DFT results

## BaCuSF, film, in (100) orientation,, about 8 Å thick, with H for the outermost F
HLE17 results
valence band maximum below the vacuum level: 4.9 eV